Simulation summary

CuNi₂InS₄ (space group I-42m) by PBEsol -> density 4.95 g/cm³, DOS at the Fermi level 0.64 per eV per atom